Q: What does r²SCAN+rVV10 give for the reaction O-SbCl2* + Te(SiMe3)2 → O-SbCl(Te(SiMe3))* + SiMe3Cl (ligand swap with a co-reactant; following O-H* + SbCl3 → O-SbCl2* + HCl; the grafted Sb is bonded to one O of the surface) on α-cristobalite SiO2(101) with 4.9 single silanols per nm² (1.63 nm² cell)?
A: The new Sb-Te bond length in the product is 2.74 angstrom.